crystal	space group	case	method	remark	result	experiment
Ba2 S5 Sn1 Sr2	P1	P1 configuration, 50% heteroatomic pairs	r2SCAN	doubtful: it includes the strain energy of another functional's geometry	configurational energy (Cm ordering taken as zero) -14.81 meV atom⁻¹	-
Au3 Ni4	I4/mmm	-	PET-OMat-S (machine-learned potential)	without LO-TO splitting	highest Γ-point phonon frequency 238 cm^-1	-
Hf1 O8 Ta1 W2	C2/m	-	r2SCAN	-	density 10.11 g/cm3; mean nearest-neighbour (NN) spacing 2.016 angstrom; unit cell dimension a 9.836 angstrom; unit-cell parameter b 5.822 angstrom; lattice parameter c 4.905 angstrom; β (conventional cell) 91.17 °	-
Ba2SiO4 (dibarium silicate)	P2_1/m	-	HSE06	-	computed Eg (direct) 6.052 eV	-
Ga1 Ni2 Ti1	P4/mmm	-	PBEsol	-	lowest zone-centre optic mode frequency (negative when imaginary) 146.9 cm^-1	-
Au1 Ni1 Sr2	P6_3/mmc	-	optB86b-vdW	-	density of states N(E) averaged over approximately EF ± 0.2 eV 0.765 states/eV per atom	-
Cd7 Ir3	Im-3m	-	WC	-	computed electronic band gap 0.0 eV	-
Al3 Ni3 Ru1 Ti1	Amm2	+0.8% strain applied along the [100] axis	PBEsol	-	density of states N(E) averaged over approximately EF ± 0.2 eV 0.616 states/eV per atom; E(ε) − E(0) 0.475 meV atom⁻¹; axial stress under uniaxial loading (tensile positive) 1.929 GPa	-
P1 Si1 Ti1	P4/nmm	+1% strain applied along the [110] axis	r2SCAN	-	mean lateral strain ε_lat -0.134 %	-
C18H14O2S2	P-1	-	r²SCAN+rVV10	-	formation enthalpy -0.1 eV/atom	-
Cr1 Fe5 Tl2	I4/mmm	-	PBEsol	-	density of states N(E) averaged over approximately EF ± 0.2 eV 0.793 states/eV per atom; spin polarization around the Fermi energy 6.38 %; VRH shear modulus G 54.26 GPa; isotropic Young's modulus in the Voigt–Reuss–Hill (VRH) scheme 143.2 GPa; C11 234.3 GPa; C12 52.61 GPa	-
Ga2 In1 Te3	C2/m	-	HSE06+D3(BJ)	-	computed Eg (direct) 1.622 eV	-
Au2 C1 Co1 Mg1	P4/mmm	fixed MgRh2CoC cell	PBEsol	-	C13 186.6 GPa; C33 352.6 GPa; C44 41.27 GPa; largest local magnetic moment (spin contribution) 0.797 μB; ν (Hill average) 0.391; polycrystalline longitudinal sound velocity 5.343 km/s	-
Ru4 Sb1 Y3	R-3m	-	SevenNet-0 (machine-learned potential)	-	lowest zone-centre optic mode frequency (negative when imaginary) 70.75 cm^-1	-
SbPS	P4/nmm	on the lattice of SbPSe	r2SCAN	-	density of states N(E) averaged over approximately EF ± 0.2 eV 0.337 states/eV per atom	-
B2 Fe5 Si1	I4/mcm	-	PBEsol	-	volume 9 Å³/atom	-
Li1 Na2 Sb1 Se4	I-4	-	LDA	-	CBM effective mass 0.71 m₀	-
Ag2 Ge1 S2 Se2 Sr1	C2	-	PBE0-1/3	-	computed electronic band gap 2.4 eV	-
Al1 In1 S3	R3c	+1% (0001) biaxial strain	PBEsol	without LO-TO splitting	highest Γ-point phonon frequency 358 cm^-1	-
InS (indium(II) sulfide)	Pnnm	+3% strain applied along the [100] axis	PBEsol	doubtful: it relaxed to a cell whose proportions differ from the given one's by over 8%	CBM effective mass 0.25 m₀	unstrained InS (orthorhombic, Pnnm): electron mass 0.4 m_e
Cl1 S1 Y1	Pmmn	-	rev-vdW-DF2	-	CBM effective mass 0.73 m₀	-
C4 Hf1 Ta1 V2	C2/m	+1.5% strain applied along the [100] axis	PBEsol	-	computed electronic band gap 0.0 eV	-
Ag1 F3 Na2	P-3m1	-	HSE06	-	formation enthalpy -2.2 eV/atom	-
La6UO12	R-3	-	r2SCAN	-	computed electronic band gap 2.2 eV	-
PbC2O4	C2/c	+1.6% biaxial strain in the (010) plane	rev-vdW-DF2	-	volume 14 Å³/atom	-
Ca3 Ge6 Sr1	Pm	-	HSE06	-	computed electronic band gap 0.0 eV	-
Br1 I1	Cmcm	relaxed from Cmcm	LDA	doubtful: it includes the strain energy of another functional's geometry	formation enthalpy -0.5 eV/atom	Br1 I1 (orthorhombic, Cmc21): formation enthalpy -10 kJ/mol
Si2 Sn3	R-3m	at 2 gigapascals	HSE06	doubtful	computed electronic band gap 0.2 eV	-
Pd8 Ta1	I4/mmm	-	EAM (force field)	-	volume 15 Å³/atom	-
C6 Cr1 Ge3 Ta2	P3m1	-	HISS	-	net magnetization 0.2 Bohr magnetons per atom	-
Cu1 Sr1	Pm-3m	-	MS-B86bl	-	density of states N(E) averaged over approximately EF ± 0.2 eV 0.803 states/eV per atom; Fermi velocity averaged over the Fermi surface 5.919 10⁵ m/s; structural energy difference relative to the P63/mmc form 189.3 meV atom⁻¹	-
Ga2 Ni1 Ta1	P4/mmm	-	r2SCAN	doubtful	Fermi velocity averaged over the Fermi surface 4.428 10⁵ m/s	-